* hexagonal Ti₂CSb in P6₃/mmc, (101̄0)-oriented surface, 11.1-Å-thick slab: PET-MAD-S 1.6 (machine-learned potential) γ_surf 2.16 J m⁻²
* tetragonal V₅Mo₄Rh intermetallic in P4/mmm, (110)-oriented surface, 6.4-Å-thick slab: PBEsol γ_surf 2.97 J m⁻²
* tetragonal ZrNbN (zirconium niobium nitride) in P4/nmm, (100)-oriented surface, 9.9-Å-thick slab: PET-OMat-S (machine-learned potential) γ_surf 2.06 J m⁻²
* orthorhombic InGa₄PAs₄ in Imm2, (010)-oriented surface, 8.1-Å-thick slab: MACE-MPA-0 (machine-learned potential) γ_surf 0.54 J m⁻²
* tetragonal CoAgCu₄ intermetallic in P4mm, (110)-oriented surface, 7.3-Å-thick slab: WC (remark: doubtful: it includes the strain energy of another functional's geometry) γ_surf 1.90 J m⁻²
* orthorhombic Fe₂Pd₇ intermetallic in Fmmm, (001)-oriented surface, 11.6-Å-thick slab: HSE06 (remark: doubtful: it includes the strain energy of another functional's geometry) γ_surf 1.64 J m⁻²
* Ti4N3 in R-3m, (11-20) surface, 5.9 Å film: MACE-MPA-0 (machine-learned potential) γ_surf 2.44 J m⁻²
* rhombohedral TiMoC (titanium molybdenum carbide) in R3m, (112̄0)-oriented surface, 7.5-Å-thick slab: MS-PBEl (remark: doubtful: it includes the strain energy of another functional's geometry) γ_surf 3.11 J m⁻²
* rhombohedral MgHfSn₂ intermetallic in R3̄m, (101̄0)-oriented surface, 8.6-Å-thick slab: r²SCAN+SOC (remark: doubtful: it includes the strain energy of another functional's geometry) γ_surf 0.87 J m⁻²
* tetragonal Nb₄GaGe (niobium gallium germanide) in P4/mcc, (101)-oriented surface, 6.0-Å-thick slab: vdW-DF2 (remark: doubtful: it includes the strain energy of another functional's geometry) γ_surf 1.64 J m⁻²
* CsCl-type VTc, (110)-oriented surface, 10.6-Å-thick slab: r²SCAN+SOC γ_surf 3.22 J m⁻²
* 2H-silver, (101̄1)-oriented surface, 8.8-Å-thick slab: PBEsol γ_surf 1.07 J m⁻²; vs measured: Ag (Fm-3m): mean surface energy 1.12 J/m² (at the melting point)
* hexagonal SnAs (tin arsenide) in P6₃/mmc, (101̄0)-oriented surface, 10.3-Å-thick slab: PBEsol+D3(BJ) (remark: doubtful: it includes the strain energy of another functional's geometry) γ_surf 0.99 J m⁻²
* tetragonal VCo₈ intermetallic in I4/mmm, (110)-oriented surface, 20.9-Å-thick slab: MACE-MPA-0 (machine-learned potential) γ_surf 2.69 J m⁻²
* rhombohedral AgCl (silver chloride) in R3m, (112̄0)-oriented surface, 4.2-Å-thick slab: PBEsol γ_surf 0.12 J m⁻²
* tetragonal BaRuZnP (barium ruthenium zinc phosphide) in P4/nmm, (100)-oriented surface, 4.0-Å-thick slab: optB88-vdW (remark: doubtful: it includes the strain energy of another functional's geometry) γ_surf 1.05 J m⁻²
* MoCo2 in Cmcm, (001) surface, 4.1 Å film: SevenNet-l3i5 (machine-learned potential) γ_surf 2.55 J m⁻²
* hexagonal Y₃IrAu₂In₃ intermetallic in P6̄2m, (101̄0)-oriented surface, 19.8-Å-thick slab: r²SCAN γ_surf 1.32 J m⁻²
* cubic Y₂RuNi intermetallic in Fm3̄m, (110)-oriented surface, 4.7-Å-thick slab: HSE06 (remark: doubtful: it includes the strain energy of another functional's geometry) γ_surf 1.26 J m⁻²
* tetragonal Ba₂MgF₆ (barium magnesium fluoride) in I4/mmm, (100)-oriented surface, 6.0-Å-thick slab: HSE12s+SOC (remark: doubtful: it includes the strain energy of another functional's geometry) γ_surf 0.57 J m⁻²
* trigonal SrRuNiO₆ (strontium ruthenium nickel oxide) in P312, (112̄0)-oriented surface, 5.0-Å-thick slab: r²SCAN γ_surf 0.65 J m⁻²
* V2CoPd in P4/mmm, (110) surface, 5.5 Å film: r²SCAN γ_surf 2.47 J m⁻²
* Pd4BiAs3 in Imm2, (010) surface, 18.0 Å film: HSE06 (remark: doubtful: it includes the strain energy of another functional's geometry) γ_surf 0.95 J m⁻²
* CaBiO2I in I4mm, (100) surface, 8.0 Å film: PBEsol γ_surf 0.55 J m⁻²
* Cs4KH5 in R-3m, (11-20) surface, 8.6 Å film: PET-OMat-S (machine-learned potential) γ_surf 0.17 J m⁻²
* orthorhombic TaWO₄ (tantalum tungsten oxide) in Pmn2₁, (100)-oriented surface, 4.1-Å-thick slab: PBEsol γ_surf 1.81 J m⁻²
* Zr5Al3 in I4/mcm, (101) surface, 7.2 Å film: r²SCAN γ_surf 1.79 J m⁻²
* orthorhombic Ni₅Ge (nickel germanide) in Cmmm, (100)-oriented surface, 5.3-Å-thick slab: PBEsol γ_surf 2.32 J m⁻²
* hexagonal Ba₃RhC₃N₃ in P6₃/m, (0001)-oriented surface, 8.6-Å-thick slab: vdW-DF-cx (remark: doubtful: it includes the strain energy of another functional's geometry) γ_surf 0.79 J m⁻²
* Bi4SeTe5 in C2/m, (010) surface, 8.7 Å film: r²SCAN (remark: doubtful: it includes the strain energy of another functional's geometry) γ_surf 0.26 J m⁻²
* monoclinic LaAlO₃ (lanthanum aluminate) in C2/c, (001)-oriented surface, 11.3-Å-thick slab: SevenNet-l3i5 (machine-learned potential) γ_surf 0.68 J m⁻²
* tetragonal Ca₂AuGa intermetallic in P4/mmm, (110)-oriented surface, 5.0-Å-thick slab: HSE06 (remark: doubtful: it includes the strain energy of another functional's geometry) γ_surf 0.61 J m⁻²